First-principles data

With hybrid DFT (HSE06), we obtain for a nitrogen-for-oxygen substitution neighboring lithium at an interstitial site in monoclinic HfO2 [P2_1/c] (charge -1, spin 1/2, on the O site with 4 Hf at a mean 2.20 Å, about C1 symmetry, nucleus: O with 4 Hf at 2.10 to 2.27 Å, 2.22 Å from the atom with the most spin) (remark: this charge is never the stable one) a ¹⁷O principal hyperfine coupling constant (smallest in magnitude) of -1.64 MHz, a principal component of A(¹⁷O) with the second-largest magnitude of -2.63 MHz, a principal component of A(¹⁷O) with the largest absolute value of -25.5 MHz and a core spin-polarisation contribution to A_iso(¹⁷O) of 5.06 MHz.

Calculations on a hafnium-for-zirconium substitution neighboring a titanium-for-zirconium substitution in monoclinic ZrO2 (charge -2, spin 1, about C1 symmetry, nucleus: O with 2 Zr at 1.98 to 2.06 Å and 1 Ti at 2.15 Å, 2.15 Å from the atom with the most spin) with hybrid DFT (HSE06) yield a ¹⁷O principal hyperfine coupling constant (smallest in magnitude) of 2.80 MHz, a principal component of A(¹⁷O) with the second-largest magnitude of 3.30 MHz, a principal component of A(¹⁷O) with the largest absolute value of 4.06 MHz and a core spin-polarisation contribution to A_iso(¹⁷O) of -0.15 MHz.

Calculations on a fluorine-for-oxygen substitution neighboring a hafnium-for-aluminum substitution in α-Al2O3 [R-3c] (charge +1, spin 1/2, about C1 symmetry, nucleus: O with 4 Al at 1.88 to 2.04 Å, 3.03 Å from the atom with the most spin) with hybrid DFT (HSE06) yield a ¹⁷O principal hyperfine coupling constant (smallest in magnitude) of -28.8 MHz, a principal component of A(¹⁷O) with the second-largest magnitude of -29.0 MHz, a principal component of A(¹⁷O) with the largest absolute value of -37.5 MHz and a core spin-polarisation contribution to A_iso(¹⁷O) of 1.56 MHz.